Simulation summary

Task: estimate the r²SCAN+rVV10 result for an otherwise bare Y₂O₃(111) slab in the bixbyite structure carrying 1.5 adsorbed HCl per nm² (1.94 nm² surface cell) (remark: from a provisional projection).
Answer: arithmetic mean of the Cl-Y ICOHP over added Cl atoms bonded to 3 Y -1.99 eV and ICOBI bond index of the Cl–Y bonds, averaged over added Cl with Y coordination number 3 0.29